{"formula": "CuSO4", "sg": "P21/m", "case": "sheet, 1 layer", "xc": "HSE06+D3(BJ)", "remark": "not the ground state", "computed band gap [eV]": 3.5}
{"formula": "Nb2CuZn3", "sg": "P63/mmc, No. 194", "xc": "r2SCAN+rVV10", "computed band gap [eV]": 0.0}
{"formula": "Heusler ScPd2Al", "xc": "vdW-DF-cx", "computed band gap [eV]": 0.0}
{"formula": "LaAuSn(110)", "sg": "F-43m, No. 216", "case": "9.7 Å film", "xc": "DFT (PBEsol)", "computed band gap [eV]": 0.0}
{"formula": "SrZn3(100)", "sg": "Pmmn, No. 59", "case": "8.6 Å film", "xc": "HSE06 hybrid DFT", "computed band gap [eV]": 0.0}
{"formula": "Bi2In2Te3S3", "sg": "Pm, No. 6", "xc": "HSE06+D3(BJ)", "computed band gap [eV]": 0.8}
{"formula": "ZrPd2In", "sg": "P4/mmm, No. 123", "xc": "r2SCAN meta-GGA", "computed band gap [eV]": 0.0, "experimental value": "ZrPd2In (Heusler, Fm-3m): band gap 0 eV (a metal, no gap)"}
{"formula": "BaLaSiGe", "sg": "Cmc21, No. 36", "xc": "HSE06 hybrid DFT", "computed band gap [eV]": 0.0}
{"formula": "Mg3Ag3Zn2", "sg": "Immm", "case": "(100) surface, 5.0 Å film", "xc": "HSE06 hybrid DFT", "computed band gap [eV]": 0.0}
{"formula": "Fe2Ni5(110)", "sg": "C2/c, No. 15", "case": "8.0 Å film", "xc": "HSE12s", "computed band gap [eV]": 0.0}
{"formula": "Cu3Sn(111)", "sg": "Pm-3m, No. 221", "case": "8.8 Å film", "xc": "r2SCAN+SOC", "computed band gap [eV]": 0.0, "experimental value": "bulk Cu3Sn (phase not stated): band gap 0 eV (a metal, no gap)"}
{"formula": "Ta2NbVO10", "sg": "Pm", "xc": "DD-RSH-CAM", "computed band gap [eV]": 4.9}
{"formula": "SrCoNi2(11-20)", "sg": "R-3m, No. 166", "case": "4.0 Å film", "xc": "r2SCAN meta-GGA", "computed band gap [eV]": 0.0}
{"formula": "In8Sn3", "sg": "C2/m, No. 12", "xc": "GAM", "computed band gap [eV]": 0.0}
{"formula": "AuSn4Sb2(100)", "sg": "C2/m, No. 12", "case": "11.9 Å film", "xc": "MVS", "computed band gap [eV]": 0.0}
{"formula": "RbGdTe4(100)", "sg": "P4/nbm, No. 125", "case": "6.8 Å film", "xc": "HSE06 hybrid DFT", "computed band gap [eV]": 1.6}
{"formula": "Nb5Ge(010)", "sg": "Cmmm, No. 65", "case": "13.5 Å film", "xc": "vdW-DF3-opt1", "computed band gap [eV]": 0.0}
{"formula": "Ba5Mg4Ga", "case": "(110) slab, about 9 Å thick ({110} on the underlying cubic axes), with Al for the outermost Ga", "xc": "HSEsol", "computed band gap [eV]": 0.0}
{"formula": "Pt7SnSb2(100)", "sg": "I4/mmm, No. 139", "case": "7.9 Å film", "xc": "r2SCAN meta-GGA", "computed band gap [eV]": 0.0}
{"formula": "LiSeAsS(010)", "sg": "Cm, No. 8", "case": "13.2 Å film", "xc": "HSEsol", "computed band gap [eV]": 1.0}
{"formula": "FePd6Zn5", "sg": "C2/m", "case": "(100) surface, 13.0 Å film", "xc": "HISS", "computed band gap [eV]": 0.0}
{"formula": "In2PBi(110)", "sg": "I-42d, No. 122", "case": "4.5 Å film", "xc": "HSE06 hybrid DFT", "computed band gap [eV]": 1.9}
{"formula": "MgRuAs(10-10)", "sg": "P-62m, No. 189", "case": "11.6 Å film", "xc": "HSE12", "computed band gap [eV]": 0.0}
{"formula": "Heusler-type trimanganese silicide", "xc": "r2SCAN-L", "computed band gap [eV]": 0.0, "experimental value": "band gap 0 eV (metallic, no gap)"}